Computed values

When C10H4Fe2O7S in P-1 is calculated with r2SCAN+rVV10, the shortest H–C bond length is 1.09 Å, the shortest C–O bond length is 1.14 Å, the NN C–C separation is 1.41 Å, the shortest Fe–C bond length is 1.75 Å and the shortest C–S bond length is 1.83 Å.

When TlBi2Cl7 in P-1 is calculated with r2SCAN+rVV10, the shortest Bi–Cl bond length is 2.57 Å and the shortest Tl–Cl bond length is 3.24 Å.